DFT results

Within r2SCAN+rVV10, C₈H₁₂MgN₂O₈ in P2₁/c is found to have a bulk modulus B_0 of 34 GPa. Within r2SCAN+rVV10, K5Br4F in I4/mmm is found to have an in-plane (ab) electron effective mass of 0.49 m_0 and an effective mass of electrons along the crystallographic c axis of 0.76 m_0.